Simulation summary

WFe3Si2 (P4/mmm)
functional: r2SCAN+rVV10
mean density of states in a window of roughly ±0.2 eV centred on EF: 0.404 states/eV per atom

NiMnSi4 (#123)
functional: MACE-MPA-0 (machine-learned potential)
K0: 161 GPa

montroydite (HgO) (#62), -2.4% biaxial strain in the (010) plane
functional: GLLB-SC
remark: doubtful
orientationally averaged effective hole mass (harmonic average): 1.483 m₀

Nb3Si2 (#127), at 15 GPa
functional: DFT (PBEsol)
cell volume per atom: 14.6 Å^3/atom

PbGaRh2Y (#129)
functional: DFT (PBEsol)
mean density of states in a window of roughly ±0.2 eV centred on EF: 0.644 states/eV per atom

wolframite-type MnMoO4 (P2/c), -2.25% biaxial strain in the (001) plane, other dimensions held
functional: LC-ωPBE
largest atomic spin magnetic moment: 4.502 Bohr magnetons

Zn3S2Se (#186), at 8 GPa
functional: DFT-LDA
calculated smallest valence-to-conduction band gap at the same k-point: 1.780 eV

Ge4Sn4S2Te5Se (#10)
functional: PET-OMat-S (machine-learned potential)
K0: 46 GPa

Pd3Si (Pm-3m)
functional: HSE06 hybrid DFT
calculated bandgap: 0.00 eV

LiPd5 (#65)
functional: DFT (PBEsol)
mean density of states in a window of roughly ±0.2 eV centred on EF: 1.134 states/eV per atom

AuNi2 (#164)
functional: r2SCAN meta-GGA
mean density of states in a window of roughly ±0.2 eV centred on EF: 0.962 states/eV per atom
mean Fermi speed: 3.378 10⁵ m/s
spin polarisation near the Fermi level: -68.65 %
modulus of rigidity (Hill average): 55.21 GPa
Young's modulus E in the Hill approximation: 150.2 GPa
elastic stiffness coefficient c11: 266.7 GPa

NbTaN2 (#44), +0.8% biaxial strain in the (001) plane
functional: r2SCAN meta-GGA
cell volume per atom: 11.0 Å^3/atom

Al2B6N5P3 (#156)
functional: HSE06 hybrid DFT
calculated smallest valence-to-conduction band gap at the same k-point: 1.897 eV

B5N4Sb (#44), on the lattice of B5N4As
functional: r2SCAN meta-GGA
mean density of states in a window of roughly ±0.2 eV centred on EF: 0.101 states/eV per atom

In2Sn2Te5 (#164)
functional: r2SCAN+rVV10
E_form: -0.33 eV/atom

CdCoRuV (#99)
functional: r2SCAN meta-GGA
remark: doubtful
mean Fermi speed: 2.441 10⁵ m/s

BAlN2 (#29), +1.5% biaxial strain in the (001) plane
functional: r2SCAN meta-GGA
cell volume per atom: 8.0 Å^3/atom

In2Ir2Ca (#139), started as Fmmm
functional: r2SCAN meta-GGA
E_form: -0.41 eV/atom

C3H5N9 (#2), -1.5% biaxial strain in the (001) plane
functional: evGW0@r2SCAN
calculated smallest valence-to-conduction band gap at the same k-point: 6.956 eV

C2H4Sb4 (#9), at 3 GPa
functional: r2SCAN+D3(BJ)
remark: without LO-TO splitting
maximum zone-center phonon frequency (no LO-TO splitting): 3036 cm^-1

NaScS2 (P63/mmc)
functional: DFT (PBEsol)
K0: 56 GPa

C10H5ClSe3 (P-1)
functional: r2SCAN+D3(BJ)
calculated smallest valence-to-conduction band gap at the same k-point: 1.009 eV

RhCu (I41/amd)
functional: optPBE-vdW
cell volume per atom: 13.3 Å^3/atom

Sn2Se3Te (#156)
functional: DFT-LDA
mean density of states in a window of roughly ±0.2 eV centred on EF: 0.524 states/eV per atom

CdZn4SeTe4 (Cm)
functional: SevenNet-l3i5 (machine-learned potential)
elastic stiffness coefficient c44: 15.51 GPa
ν (Hill average): 0.320
polycrystalline P-wave velocity: 3.503 km s⁻¹
polycrystalline transverse sound velocity: 1.802 km s⁻¹
Debye temperature derived from elastic moduli: 194.2 K

Cd2Al3GaSe8 (C2)
functional: r2SCAN meta-GGA
cell volume per atom: 26.1 Å^3/atom

CuFeSbAsS6 (#146)
functional: DFT (PBEsol)
magnetic moment: 0.04 μB/atom

PdGeS2Se (C2/m), +0.75% biaxial strain in the (010) plane
functional: r2SCAN+rVV10
cell volume per atom: 22.7 Å^3/atom

CHN (#107), at 2 GPa
functional: r2SCAN+D3(BJ)
calculated smallest valence-to-conduction band gap at the same k-point: 6.521 eV

InLa6Se8 (#225)
functional: DFT (PBEsol)
crystal density: 6.062 g/cm3
average nearest-neighbour interatomic distance: 3.002 Å
a-axis length: 12.01 Å
average distance from the In site to its 6 nearest neighbors: 3.009 Å

InRh7 (#225)
functional: HSE06 hybrid DFT
remark: doubtful: the k-mesh, or the interpolation on it, may be too coarse
mean density of states in a window of roughly ±0.2 eV centred on EF: 0.801 states/eV per atom

Y2TaAs3O (Immm)
functional: LAK
remark: doubtful: it includes the strain energy of another functional's geometry
E_form: -1.37 eV/atom